First-principles data

Ba2Y2Si2O9 (space group P21/c) by r2SCAN for the defects, against the other code's G0W0 band edges → p-type pinning energy E_pin(p) − E_VBM(G₀W₀) 3.04 eV